DFT-r2SCAN run on Σ33 (225)[1-10] symmetric tilt grain boundary in diamond-cubic Si finished: shortest Si-Si distance = 2.29 Å